Computed values

We ran G0W0@r²SCAN on Na2Tl3Cd2Te5 (C2/m, monoclinic) (start: r²SCAN) and found that its quasiparticle weight Z at the Fermi level by G0W0 from r2SCAN is 0.665, its narrowing of the bands at the Fermi level by G0W0 from r2SCAN is -7 % and its occupied bandwidth by G0W0 from r2SCAN is 6.49 eV.
When Co2CrAl (Fm-3m) (start: r²SCAN) is calculated with G0W0@r²SCAN, the quasiparticle weight Z at the Fermi level by G0W0 from r2SCAN is 0.60, the narrowing of the bands at the Fermi level by G0W0 from r2SCAN is 6 % and the occupied bandwidth by G0W0 from r2SCAN is 10.46 eV.
We ran G0W0@r²SCAN on Cu3Au-type ScIr3 (start: r²SCAN) and found that its quasiparticle weight Z at the Fermi level by G0W0 from r2SCAN is 0.73, its narrowing of the bands at the Fermi level by G0W0 from r2SCAN is 3 % and its occupied bandwidth by G0W0 from r2SCAN is 9.28 eV.
We ran G0W0@r²SCAN on FeB-type TiSi (start: r²SCAN) and found that its quasiparticle weight Z at the Fermi level by G0W0 from r2SCAN is 0.67, its narrowing of the bands at the Fermi level by G0W0 from r2SCAN is 0.00 % and its occupied bandwidth by G0W0 from r2SCAN is 6.16 eV.